Computed values

Crystal, Space group, Method, Shear modulus (Hill average) [GPa], Young's modulus (Hill average) [GPa], Elastic constant C11 [GPa], Elastic constant C12 [GPa], Elastic constant C13 [GPa], Elastic constant C33 [GPa]
rhombohedral Ta5C2N3, R-3m, PET-OMat-S (machine-learned potential), 95.85, 259.8, 427.7, 212.5, 261.5, 368.8
rhombohedral ordered Sn0.2Ge0.6Si0.2, R3m, PET-MAD-S 1.6 (machine-learned potential), 34.21, 86.49, 109.9, 38.90, 32.04, 124.5